Simulation summary

compound	symmetry	case	theory	remark	quadrupole coupling eQVzz/h of ⁷⁵As [MHz]	field-gradient asymmetry η	net spin on the atom (in its Voronoi cell) [electrons]	net s spin on the atom (in its PAW sphere) [electrons]	net p spin on the atom (in its PAW sphere) [electrons]
zinc-blende AsGa	No. 216	(O_As + S_As) complex, charge +1, spin 1/2, about Cs symmetry, nucleus: As with 4 Ga at 2.43 to 2.46 Å, 6.19 Å from the atom with the most spin	HSE06	this charge is never the stable one	20.0	0.05	0.012	0.001	0.006